Computed values

trigonal Sn2HfSe6 (P-31m, no. 162), sheet, 3-layer slab | HSE06+D3 | ionization energy 6.70 eV
YSc2Ir3 (P4/mmm), (110) surface, 9.2 Å film | SOGGA (remark: doubtful) | density of states within about 0.2 eV of the Fermi level 0.668 states/eV per atom